Calculated properties

Q: What does GGA-PBE give for PtSSe (C2/m, #12) (under biaxial strain of -2.4% in the (001) plane) (remark: doubtful)?
A: The density of states within about 0.2 eV of the Fermi level is 0.164 states/eV per atom.

Q: What does WC give for Fe2Co3Ni3 (R-3m, #166)?
A: The density of states within about 0.2 eV of the Fermi level is 1.405 states/eV per atom, the spin polarisation near the Fermi level is -75.91 % and the largest spin moment on one atom is 2.624 μB.

Q: What does GGA-PBE give for ZrSiC2 (P63mc)?
A: The formation energy is -0.01 eV/atom.

Task: estimate the GGA-PBEsol result for MgSiP2 (Pna21) (remark: without LO-TO splitting).
Answer: highest zone-center phonon frequency 493 cm-1